Compound	Symmetry	Method	Result
HfCu2Br6	No. 148	r²SCAN+rVV10	Cu–Br nearest-neighbor distance 2.36 Å; Hf–Br nearest-neighbor distance 2.62 Å
Ba6Ir2Au	P-31m	DFT-r2SCAN	ε2^inter(3 eV) 7.6; ε2^inter(5 eV) 3.0
Ru3YSi2	No. 191	DFT-r2SCAN	N(EF) 0.59 per eV per atom
TiAg2SrF8	No. 10	DFT-r2SCAN	r2SCAN gap without SOC 1.92 eV